Calculated properties

a-Ta0.9La0.1O1.46N0.63/GaN gate stack
functional: r²SCAN with hybrid band edges
remark: a learned potential made the glass
valence-edge offset (barrier for holes): 0.161 eV